Computed values

HfBeSi (112̄0) (space group #194), 5.5 Å thick film by GAM -> work function φ 4.39 eV
Ca3LaGe2 (space group Pmc21), (110) surface, 4.2 Å film by r2SCAN+D3(BJ)-ATM -> work function φ 2.66 eV
AlIr₂HfSr (100) (space group #119), 12.7 Å thick film by r²SCAN -> work function φ 3.58 eV
InCo₂Ta (110) (space group #225), 8.6 Å thick film by PBEsol -> work function φ 4.59 eV